| Crystal | Method | Remark | Maximum zone-center phonon frequency (no LO-TO splitting) [1/cm] |
|---|---|---|---|
| Tm2CdS4 thiospinel | r²SCAN | without LO-TO splitting | 346 |